According to SevenNet-0 (machine-learned potential), Sn substituting for Al in WFe2Al (P4/mmm) (1 in 8) has a substitutional energy of 1.28 eV.
According to r2SCAN, orthorhombic TiTa2Ge6 (#21) has an a of 4.935 Å, a lattice parameter b of 8.573 Å, a unit-cell edge length c of 6.767 Å, a mass density of 9.808 g/cm3, a mean nearest-neighbour (NN) spacing of 2.657 Å and an average distance between Ge and its 10 nearest neighbours of 2.779 Å.